DFT results

When the decomposition of surface-bound CHF2 to surface-bound CF2 and hydrogen adatom on Rh(100) is calculated with r2SCAN+rVV10//rev-vdW-DF2 (remark: not checked against measurements), the surface reaction energy ΔE, each adsorbate in its own cell is -0.65 eV.